We ran r²SCAN on ScGe2 (space group Cmcm, orthorhombic) (remark: with most of the surface rearranged) and found that its elongation of the equilibrium morphology is 1.13, its flatness of the equilibrium crystal shape is 1.02, its surface area fraction of the dominant form on the equilibrium crystal shape is 47 %, its weighted surface energy of the Wulff shape is 1.041 J/m^2, its formation energy E_f of 5 nm NPs is -0.423 eV per atom and its sphericity of the Wulff shape is 0.94.